Simulation summary

crystal; case; functional; remark; result
N on O's site near the interface of SiO2 on Si(001); 0.5 Å into the amorphous SiO2 from interface 2, at a site bonded to 2 Si; TASK; "one site in one model; one charge is only metastable; includes a wider rearrangement of the stack; the same calculation in HSE06 missed its lab check"; E(+1/0) − EV, with EV of Si -1.73 eV
interstitial oxygen near the interfaces of a HfO2/SiO2 bilayer dielectric on Si(110); 4.0 Å into the amorphous HfO2 from interface 3, the second interface of SiO2 with HfO2, bonded to 2 Hf + 1 O at charge 0, bonded to 3 Hf at charge -2; TASK; "one site in one model; one charge is only metastable; the defect moves or rebonds away from this site; its depth differs with its charge; the same calculation in HSE06 missed its lab check"; E(0/-2) − EV, with EV of Si -1.93 eV